Calculations on a Br atom (in Br3Ti; bonded to Ti, and to Ni of the surface; one of 2 alike) of reacted TiBr4 (split into Br3Ti (on Ni and Si) and Br (on Si)) on clean (010) face of orthorhombic NiSi (Pnma, shortest axis b) (0.89 nm⁻² coverage) with r2SCAN ΔSCF on r2SCAN+rVV10 geometries (remark: not checked against measurements; the thin slab distorts; the surface is metastable, as it has a lower form; other products may be lower) yield a BE(Br 3d5/2) + Φ(adsorbate-free surface) − BE(Br 3d5/2, Br bonded to Ti in TiBr4 gas) of -2.38 eV, a Br 3d5/2 BE shift, initial-state part (adsorbate-free surface WF added, reference: Br bonded to Ti in gas-phase TiBr4) of -0.31 eV and a Br 3d5/2 BE shift due to final-state effects, referenced to Br bound to Ti in TiBr4 vapor (WF of the adsorbate-free surface added to the BE) of -2.07 eV. Calculations on Rh(acac)(CO)2 adsorbed on Rh(111) precovered with 11.4 Al per nm² (1.57 nm² cell, acac: acetylacetonate) with r2SCAN+rVV10//rev-vdW-DF2 (remark: the same calculation in rev-vdW-DF2 missed its lab check on clean surfaces; the surface itself rearranges; a bond is so stretched that an adsorbate may be little more than its pieces; it may split as it lands; the layer has a lower arrangement that the search missed; the search may have missed a lower arrangement of the layer; the slab's lower magnetic state isn't used) yield an adsorption energy, with more negative values meaning stronger binding of -4.65 eV. With r2SCAN on HSE06 geometries, we obtain for a complex of a vacancy on the gallium sublattice and substitutional nitrogen on the phosphorus site (VGa–NP) in zincblende gallium phosphide (space group F-43m) (charge -1, spin 1, about C3v symmetry, nucleus: Ga with 4 P at 2.36 to 2.37 Å, 4.64 Å from the atom with the most spin, mean of 3 alike) a local spin population from Voronoi analysis of -0.001 electrons. Calculations on substitutional yttrium on the aluminum site (YAl) in ruthenium aluminide (RuAl) (space group Pm-3m) with optB86b-vdW on r2SCAN geometries (remark: not checked against measurements) yield a dissolution energy of Y with elemental bulk Y and Al as reference states of 1.70 eV. Calculations on a complex of substitutional titanium on the magnesium site and substitutional aluminum on the magnesium site (TiMg–AlMg) in rocksalt magnesium oxide (charge 0, spin 3/2, about C2v symmetry, nucleus: O with 6 Mg at 2.09 to 2.11 Å, 3.63 Å from the atom with the most spin, mean of 4 alike) with HSE06 yield an oxygen-17 hyperfine interaction tensor eigenvalue closest to zero of -3.58 MHz, a ¹⁷O HFC principal value Aii (second largest in magnitude) of -3.61 MHz, a ¹⁷O principal hyperfine coupling constant (largest in magnitude) of -4.53 MHz and a core-polarization contribution to the ¹⁷O isotropic hyperfine coupling constant of 0.01 MHz. Calculations on the etch step (*Ge)2(*GeH)Si(OH) + HF(g) + HF(g) → (*Ge)2SiF(OH) + *GeH2 + HF(g) (HF breaking the Si-Ge dimer bond, with a second HF as the proton's relay) on Si0.5Ge0.5(100) with each Si–Ge dimer capped by OH at Si and H at Ge, alternating sides along the row (at the silicon atom that originally has one 1.66 Å Si-O bond and 2.39, 2.39 and 2.46 Å Si-Ge bonds, losing the 2.46 Å bond, 1.22 nm² per cell) with transition-state theory on RPBE//r2SCAN+rVV10 (remark: r2SCAN+rVV10 missed its lab check on barriers; a higher saddle may lie on the way; one random arrangement of the alloy) yield a log₁₀[k(25 °C)/s⁻¹] for reaction from the adsorbed complex of -9.1, a log₁₀[k(250 °C)/s⁻¹] for reaction from the adsorbed complex of 0.2 and a log₁₀[k(600 °C)/s⁻¹] for reaction from the adsorbed complex of 5.2. Calculations on a Zn atom (neighbours O at 1.96, 2.00 and 2.09 Å; nearest metal Zn at 2.75 Å; 2.11 Å from the defect) with the most spin in its sphere at an O vacancy holding one H (charge 0; as H on metal; the missing O was bonded to 4 Zn; nearest metals Zn at 2.0 Å, Zn at 2.0 Å, Zn at 2.1 Å, Zn at 2.3 Å and Zn at 3.5 Å) in amorphous gallium zinc oxide with an atomic Ga:Zn ratio of 1:5 with HSE06 on r2SCAN geometries (remark: a learned potential made the glass; it may ionize in a larger cell; this form is never the stable one in HSE06) yield a s-like net spin within the atom's PAW radius of 0.081 electrons, a p spin population ρp inside the atom's PAW sphere of 0.056 electrons and a d-projected spin population within the atomic PAW sphere of 0.008 electrons. With r2SCAN on r2SCAN+rVV10 geometries, we obtain for a Cl atom (bonded to Al, and to Cu of the surface; Cl-Al 2.17 Å, Cl-surface Cu 2.56 Å; one of 2 alike) of intact adsorbed Al2Cl6 on clean Cu(111) (1.14 nm⁻² coverage) (remark: partly dissociated, with a bond stretched by over 18%; at best metastable, as a reacted form is lower) a net Bader charge of the chlorine atom in the ground state of -0.76 e, a Cl Bader charge (core-hole state, incl. hole charge) of -0.08 e and a Bader electron gain ΔN of the adsorbate in response to core ionization (overestimates the transferred charge) of 0.45.